DFT results

compound	symmetry	system	theory	remark	result	expt.
MoFeNi2	No. 47	-	MACE-MPA-0 (machine-learned potential)	-	volume 12.3 Å³ per atom	-
BaCu2Se2	No. 139	-	GGA-PBEsol	-	elastic constant C33 103.1 GPa; elastic constant C44 17.80 GPa; Poisson's ratio (Hill average) 0.334; longitudinal speed of sound in a polycrystal 3.796 km/s; transverse speed of sound in a polycrystal 1.896 km/s; elastic Debye temperature 231.1 K	-
WMoN2	No. 164	(0001) biaxial strain, ε = -0.5%	GGA-PBEsol	-	volume 9.8 Å³ per atom	-
Zr2S3Se	No. 160	-	PBE+D3(BJ)	-	volume 22.3 Å³ per atom	-
Nb2AsP	No. 8	-	PET-OMAD-S (machine-learned potential)	-	lowest optical phonon at the zone centre (negative if imaginary) 107.7 cm⁻¹	-
HfZrTiN3	No. 44	(001) biaxial strain, ε = -1.5%	PET-MAD-S 1.6 (machine-learned potential)	-	energy relative to the unstrained cell 7.200 meV/atom; mean in-plane stress, positive in tension -7.011 GPa	-
In2AlN3	No. 44	-1.2% [001] uniaxial strain	GGA-PBEsol	-	lattice constant a 3.375 Å; lattice constant b 10.21 Å; lattice constant c 4.730 Å; density 6.089 g/cm³; mean distance to the nearest neighbour 1.980 Å; shortest distance from Al to its first shell of neighbours 1.885 Å	-
Pb2SnTiO6	P4/mmm	-	GGA-PBE	without LO-TO splitting	top optical phonon 702 cm⁻¹	-
In3Au	No. 225	-	GGA-PBEsol	-	volume 22.8 Å³ per atom	-
Ba6AgIn	P-6m2	-	RPBE	-	density of states within about 0.2 eV of the Fermi level 1.302 states/eV per atom	-
Mn2PI	No. 166	at the lattice parameters of Mn2PBr	GGA-PBE	-	density of states within about 0.2 eV of the Fermi level 0.885 states/eV per atom; mean Fermi velocity 2.271 10⁵ m/s; spin polarisation near the Fermi level -38.33 %; largest spin moment on one atom 2.441 μB	-
WTaS4	No. 164	-	r2SCAN meta-GGA	doubtful: it includes the strain energy of another functional's geometry	energy of formation -1.05 eV per atom	-
PtNi3HfSi	No. 156	-	GGA-PBEsol	-	density of states within about 0.4 eV of the Fermi level 0.663 states/eV per atom	-
α-AuO2F6	-	-	rev-vdW-DF2	doubtful: the average over energy may be far from the value at the Fermi level itself, and can even change the other way	density of states within about 0.2 eV of the Fermi level 0.997 states/eV per atom	-
MnNiAs	No. 189	under 6 GPa pressure	GGA-PBEsol	-	density of states within about 0.2 eV of the Fermi level 0.752 states/eV per atom; spin polarisation near the Fermi level -50.44 %; largest spin moment on one atom 2.504 μB	-
Al3PAs2	No. 44	-1% [100] uniaxial strain	GGA-PBE	without LO-TO splitting	top optical phonon 409 cm⁻¹	-
Cd2AsI	No. 156	-	r²SCAN+rVV10	-	lowest optical phonon at the zone centre (negative if imaginary) 27.98 cm⁻¹	-
BSb	-	ultrathin sheet	GGA-PBE	-	ionization potential 4.50 eV	-
SnC4Si	No. 156	-	AM05	-	density of states within about 0.4 eV of the Fermi level 0.219 states/eV per atom	-
Sr4VO6	R-3c	-	PBE+U	-	lattice constant a 9.831 Å; lattice constant c 11.89 Å	-
rock-salt TiN	-	under 6 GPa pressure	GGA-PBEsol	-	density of states at the Fermi level 0.401 states/eV per atom; mean Fermi velocity 7.449 10⁵ m/s	-
BiSb3Se2Te4	-	ultrathin sheet, uniaxially strained by +1% along a shortest lattice vector	GGA-PBEsol	-	energy relative to the unstrained cell 0.590 meV/atom; uniaxial stress, positive in tension 0.628 N/m	-
FeCo2CSn	No. 123	-	GGA-PBE	-	density of states within about 0.2 eV of the Fermi level 0.681 states/eV per atom; spin polarisation near the Fermi level 5.32 %; largest spin moment on one atom 1.305 μB	-
YMg2	No. 191	-	PET-MAD-S 1.6 (machine-learned potential)	-	lowest optical phonon at the zone centre (negative if imaginary) 60.28 cm⁻¹	-
CoPd3Ni2	No. 38	-	MACE-MPA-0 (machine-learned potential)	-	energy of formation 0.08 eV per atom	-
LaSnAlTiO6	No. 216	-	GGA-PBEsol	-	density 6.312 g/cm³; mean distance to the nearest neighbour 2.061 Å; lattice constant a 7.668 Å; mean distance from the Sn site to its 12 nearest neighbours 2.711 Å	-
CaI2	-	ultrathin sheet	HSE06@PBE	-	electron affinity 2.20 eV	-
GeSi3C3Sn	No. 6	under 10 GPa pressure	GGA-PBE	-	density of states within about 0.2 eV of the Fermi level 0.110 states/eV per atom	-
GeSn7	No. 215	[110] axis strained by +1.6%, remaining dimensions unchanged	SCAN	-	density of states within about 0.2 eV of the Fermi level 0.085 states/eV per atom; energy relative to the unstrained cell 1.935 meV/atom; uniaxial stress, positive in tension 1.186 GPa	-
beta-cristobalite-type GeO2	No. 122	-	GW (G₀W₀@PBE)	-	calculated band gap 6.49 eV	GeO2 (rutile, P42/mnm): band gap 4.6 eV
In3Ga4As3Sb4	R3m	-1.5% uniaxial strain along [0001]	GGA-PBE	-	calculated band gap 0.00 eV	-
tetragonal Ruddlesden-Popper Sr3Hf2O7	-	-1% [110] uniaxial strain	GGA-PBEsol	-	mean transverse strain 0.291 %	-